Computed values

DFT-PBEsol predicts that the (110) surface plane of tetragonal BaAg2Sb2 (P4/nmm, No. 129) (9.5 Å thick film) has a workfunction of 4.03 eV.

AM05 predicts that the (101) surface plane of tetragonal Ni2AuIn2 (P4/mbm, No. 127) (12.0 Å thick film) has a workfunction of 4.12 eV.